With PBE, we obtain for a (10-10)-oriented CoCu3Sn4 surface in P-3m1, no. 164 (10.4 Å thick layer) an average DOS within approximately ±0.2 eV of the Fermi level of 0.567 states/eV per atom.

Calculations on Hf3Si2 in P4/mbm, no. 127 with PBEsol yield an average DOS within approximately ±0.2 eV of the Fermi level of 0.712 states/eV per atom.

With PBE, we obtain for a (10-10)-oriented NiPd surface in P-3m1, no. 164 (9.3 Å thick layer) an average DOS within approximately ±0.2 eV of the Fermi level of 1.629 states/eV per atom, a spin polarization around the Fermi energy of -69.73 % and a maximum site-projected spin moment of 0.826 μB.

With rev-vdW-DF2, we obtain for a (1 1 0)-oriented HfPdBi surface in I4mm, no. 107 (11.9 Å thick layer) an average DOS within approximately ±0.2 eV of the Fermi level of 0.671 states/eV per atom.

With PBEsol, we obtain for a (1 1 0)-oriented IrCuAl2 surface in Cmme, no. 67 (10.8 Å thick layer) an average DOS within approximately ±0.2 eV of the Fermi level of 0.316 states/eV per atom.

Calculations on monoclinic CoGe with LDA yield an average DOS within approximately ±0.2 eV of the Fermi level of 0.558 states/eV per atom.

With PBEsol, we obtain for the (001) surface of CsSi in Cmcm (9.7 Å film) an average DOS within approximately ±0.2 eV of the Fermi level of 0.657 states/eV per atom.

Calculations on a (1 0 0)-oriented ordered Zr0.5Ti0.5Si surface in Pmn2_1, no. 31 (7.5 Å thick layer) with AM05 yield an average DOS within approximately ±0.2 eV of the Fermi level of 0.567 states/eV per atom.

With PBEsol, we obtain for a slab model of the (110) surface of CoTi (thickness ~8 Å, Zr replacing the outermost Ti atoms) an average DOS within approximately ±0.2 eV of the Fermi level of 0.780 states/eV per atom.

Calculations on a sheet of InSbTe3 in R3m (3 layers) with LDA (remark: doubtful) yield an average DOS within approximately ±0.2 eV of the Fermi level of 0.154 states/eV per atom.

With PBE, we obtain for a (1 0 0)-oriented TaReSi4 surface in C2/m, no. 12 (4.0 Å thick layer) an average DOS within approximately ±0.2 eV of the Fermi level of 0.980 states/eV per atom.

Calculations on a (11-20)-oriented LiPd surface in P-6m2, no. 187 (6.9 Å thick layer) with PBE (remark: doubtful) yield an average DOS within approximately ±0.2 eV of the Fermi level of 0.385 states/eV per atom.

Calculations on a (0 1 0)-oriented NbMo surface in Cmmm, no. 65 (13.6 Å thick layer) with PBE yield an average DOS within approximately ±0.2 eV of the Fermi level of 0.790 states/eV per atom.

Calculations on a (1 0 0)-oriented alpha-ZrSi surface (13.9 Å thick layer) with PBE yield an average DOS within approximately ±0.2 eV of the Fermi level of 0.527 states/eV per atom.

Calculations on a (1 1 0)-oriented NaPb surface in P4/mmm, no. 123 (11.9 Å thick layer) with PBE yield an average DOS within approximately ±0.2 eV of the Fermi level of 0.423 states/eV per atom.

With PBE, we obtain for the (010) surface of PdAuSn8 in C222 (5.9 Å film) (remark: doubtful: the k-mesh, or the interpolation on it, may be too coarse) an average DOS within approximately ±0.2 eV of the Fermi level of 0.191 states/eV per atom.

Calculations on a (0 1 0)-oriented CoPtAl2 surface in Pmc2_1, no. 26 (15.5 Å thick layer) with LDA yield an average DOS within approximately ±0.2 eV of the Fermi level of 0.704 states/eV per atom.

With PBEsol, we obtain for the (010) surface of Ru4CoNiAl6 in Cmmm (6.2 Å film) an average DOS within approximately ±0.2 eV of the Fermi level of 0.754 states/eV per atom and a maximum site-projected spin moment of 0.000 μB.

With r2SCAN, we obtain for the (001) surface of AgCuSn in I4/mmm (6.4 Å film) (remark: doubtful: the k-mesh, or the interpolation on it, may be too coarse) an average DOS within approximately ±0.2 eV of the Fermi level of 0.222 states/eV per atom.

With PBEsol, we obtain for the (110) surface of PtMn in P4/mmm (10.1 Å film) (remark: not the ground state) an average DOS within approximately ±0.2 eV of the Fermi level of 0.696 states/eV per atom, a spin polarization around the Fermi energy of -20.40 % and a maximum site-projected spin moment of 3.917 μB.

Calculations on a (0 0 1)-oriented C49 HfSi2 surface (7.3 Å thick layer) with vdW-DF (remark: doubtful) yield an average DOS within approximately ±0.2 eV of the Fermi level of 0.353 states/eV per atom.

With PBE, we obtain for MnNbP2 in P-3m1 an average DOS within approximately ±0.2 eV of the Fermi level of 0.577 states/eV per atom, a mean Fermi speed of 3.108 10⁵ m/s, a spin polarization around the Fermi energy of -13.72 % and a maximum site-projected spin moment of 2.043 μB.

With PBEsol, we obtain for AuCuSn2 in P-3m1 an average DOS within approximately ±0.2 eV of the Fermi level of 0.325 states/eV per atom and a mean Fermi speed of 11.52 10⁵ m/s.

With PBE, we obtain for a (0 1 0)-oriented TaNb3AsP3 surface in Cm, no. 8 (5.0 Å thick layer) an average DOS within approximately ±0.2 eV of the Fermi level of 0.764 states/eV per atom.